DFT results

Al/AlSb(001) Schottky junction; r2SCAN with HSE06 band edges (remark: this method failed a lab check: a barrier's change between two contacts on one III–V crystal; this method failed a lab check: a barrier's change between two nitrides or other such compounds on Si or Ge); electron barrier height 0.953 eV; hole barrier height 0.618 eV
GaAs₀.₀₆₂₅P₀.₉₃₇₅/Al₀.₇₅Ga₀.₂₅P₀.₅₆₂₅Sb₀.₄₃₇₅ heterojunction, pseudomorphic on In₀.₃₇₅Al₀.₆₂₅P(001); HSE06 + spin-orbit coupling; conduction band discontinuity ΔE_c (positive if higher in Al₀.₇₅Ga₀.₂₅P₀.₅₆₂₅Sb₀.₄₃₇₅) -0.0298 eV; valence band discontinuity ΔE_v (positive if higher in GaAs₀.₀₆₂₅P₀.₉₃₇₅) -0.429 eV; calculated bandgap of GaAs₀.₀₆₂₅P₀.₉₃₇₅ 1.68 eV; calculated bandgap of Al₀.₇₅Ga₀.₂₅P₀.₅₆₂₅Sb₀.₄₃₇₅ 1.23 eV